Simulation summary

* ZrC5H5Br3 (P-1), electrons: HSE06 with spin–orbit coupling (remark: The electrons are so heavy that they may hop rather than move in bands, which the calculation assumes) Seebeck coefficient at 300 K (doping 1e+18 per cm³) -766 μV/K, Seebeck coefficient at 300 K (doping 1e+19 per cm³) -568 μV/K, Seebeck coefficient at 300 K (doping 1e+20 per cm³) -369 μV/K, Seebeck coefficient at 300 K (doping 1e+21 per cm³) -166 μV/K
* SrCl2·6H2O (P321), holes: r2SCAN with spin–orbit coupling Seebeck coefficient at 300 K (doping 1e+18 per cm³) 693 μV/K, Seebeck coefficient at 300 K (doping 1e+19 per cm³) 495 μV/K, Seebeck coefficient at 300 K (doping 1e+20 per cm³) 299 μV/K, Seebeck coefficient at 300 K (doping 1e+21 per cm³) 119 μV/K
* ordered GaSb<sub>0.5</sub>P<sub>0.5</sub> (P-4m2, no. 115), hole transport: r2SCAN with spin–orbit coupling (remark: The undoped crystal's own electrons and holes change the coefficient by 10 μV/K or more up to 10¹⁸ per cm³ at 600 K and up to 10¹⁹ at 900 K, and the second set's often at heavier doping and lower temperature too. Those values, of which some even have their sign reversed, hang on the gap, and on giving electrons and holes the same relaxation time. r2SCAN usually makes a gap too narrow. HSE06 gives these bands a gap of 0.68 eV) Seebeck coefficient at 300 K (doping 1e+18 per cm³) 291 μV/K, Seebeck coefficient at 300 K (doping 1e+19 per cm³) 149 μV/K, Seebeck coefficient at 300 K (doping 1e+20 per cm³) 82 μV/K
* Au<sub>7</sub>Rb<sub>3</sub> (Cmmm, no. 65), electrons in the conduction band: HSE06 with spin–orbit coupling Seebeck coefficient at 300 K (doping 1e+18 per cm³) -2 μV/K, Seebeck coefficient at 300 K (doping 1e+19 per cm³) -2 μV/K, Seebeck coefficient at 300 K (doping 1e+20 per cm³) -1 μV/K, Seebeck coefficient at 300 K (doping 1e+21 per cm³) 0 μV/K
* In2S3 (Cmc21), electrons: HSE06 with spin–orbit coupling Seebeck coefficient at 300 K (doping 1e+18 per cm³) -280 μV/K, Seebeck coefficient at 300 K (doping 1e+19 per cm³) -111 μV/K, Seebeck coefficient at 300 K (doping 1e+20 per cm³) -28 μV/K
* InSe<sub>3</sub> (P1, no. 1), electrons in the conduction band: HSE06 with spin–orbit coupling Seebeck coefficient at 300 K (doping 1e+18 per cm³) -372 μV/K, Seebeck coefficient at 300 K (doping 1e+19 per cm³) -198 μV/K, Seebeck coefficient at 300 K (doping 1e+20 per cm³) -81 μV/K, Seebeck coefficient at 300 K (doping 1e+21 per cm³) -17 μV/K
* Ca<sub>5</sub>As<sub>3</sub>F (I4/mcm, no. 140), electrons in the conduction band: HSE06 with spin–orbit coupling Seebeck coefficient at 300 K (doping 1e+18 per cm³) -351 μV/K, Seebeck coefficient at 300 K (doping 1e+19 per cm³) -188 μV/K, Seebeck coefficient at 300 K (doping 1e+20 per cm³) -120 μV/K, Seebeck coefficient at 300 K (doping 1e+21 per cm³) -43 μV/K
* CuAg<sub>2</sub>AsO<sub>4</sub> (P1, no. 1), electrons in the conduction band: r2SCAN with spin–orbit coupling (remark: The undoped crystal's own electrons and holes change the coefficient by 10 μV/K or more up to 10¹⁸ per cm³ at 300 K, up to 10¹⁹ at 600 K and up to 10²⁰ at 900 K, and the second set's often at heavier doping and lower temperature too. Those values hang on the gap, and on giving electrons and holes the same relaxation time. r2SCAN usually makes a gap too narrow. HSE06 gives these bands a gap of 1.07 eV) Seebeck coefficient at 300 K (doping 1e+18 per cm³) -497 μV/K, Seebeck coefficient at 300 K (doping 1e+19 per cm³) -331 μV/K, Seebeck coefficient at 300 K (doping 1e+20 per cm³) -142 μV/K, Seebeck coefficient at 300 K (doping 1e+21 per cm³) -26 μV/K